Computed values

La3AlO6 [Cmc21] was studied in DFT-r2SCAN, where its wavenumber ν̃ of the most intense IR line equals 200 1/cm, its IIR of the strongest band equals 687 km/mol, its sum of infrared (IR) band intensities equals 8387 km/mol and its highest polar LO phonon frequency equals 758 1/cm.